Formula & Case & Theory & Remark & Result \\
\hline
low-density amorphous InGaZnO$_{4}$ (5.53 g/cm³) with one O atom replaced by Cl & - & HSE06 hybrid DFT & a learned potential made the glass; not checked against measurements; a lower hop is often missed; one hop doesn't show how mobile it is; the sites that gave a value needn't be typical & SD of the lowest hop barrier over sites, Cl hopping at charge +1 0.45 eV \\
a-ZrO$_{2}$ on a-Al$_{2}$O$_{3}$ & Zr atom (bonded to 1 H at 2.01 Å and 7 O at 2.08 to 2.48 Å; bonded to the added H; 4.9 Å into the amorphous ZrO2 from the interface) at interstitial H (charge -1; 5.2 Å into the amorphous ZrO2 from the interface) in a stack & HSE06 hybrid DFT & one small model of the interface; includes a wider rearrangement of the stack & IAO partial charge on Zr in the ground state 1.45 e \\
4H-SiC & Si-F pair (Si$_{\mathrm{C}}$–F$_{\mathrm{i}}$), 4H polytype, charge 0, spin 1/2, on the hexagonal site of C, about Cs symmetry, nucleus: C with 4 Si at 1.85 to 1.91 Å, 3.19 Å from the atom with the most spin, mean of 2 alike & PBEsol on HSE06 geometries & this charge is never the stable one & ¹³C isotropic hyperfine parameter a$_{iso}$ 5.66 MHz; ¹³C anisotropic hyperfine parameter b (A∥ = a + 2b) 4.71 MHz; Voronoi spin population of the atom 0.042 electrons \\
single Nb adatom on clean ZrN(100) & - & r2SCAN+rVV10 & this method missed its lab check on barriers; the program warned about an electronic state & minimum activation energy for surface diffusion by hopping 1.253 eV \\